PBEsol gives HfZrO4 (Pmmn) (+0.75% biaxial strain in the (001) plane) a calculated direct gap Eg,dir of 4.112 eV. LDA predicts that trigonal SiC (P3m1) (1 GPa) has a calculated Eg of 0.00 eV. In experiments on SiC (4H, P63mc) at ambient pressure, the band gap is 3.2 eV (298 K).